First-principles data

Crystal  Space group  Method  Remark  Onset of direct absorption at 1 per μm [eV]  Calculated onset above band gap [eV]  Onset of direct absorption at 10 per μm [eV]  Direct absorption at 589 nm [per μm]  Efficiency of an ideal solar cell 0.5 μm thick by direct absorption [%]
CuMoTeO6  P-421m  r²SCAN+rVV10 shifted to the HSE06 gap  -  2.87  0.04  2.90  0.00  6.1
KNa2FeO3  Pnma  r²SCAN+U shifted to the HSE06 gap  -  4.24  0.14  4.45  0.00  0.0
Cs3DyEr2Se6  #12  r²SCAN+rVV10 shifted to the HSE06 gap  4f levels left out  3.36  0.79  3.45  0.00  1.4
KNaCuCl3  #63  r²SCAN shifted to the HSE06 gap  -  4.23  0.09  5.30  0.00  0.0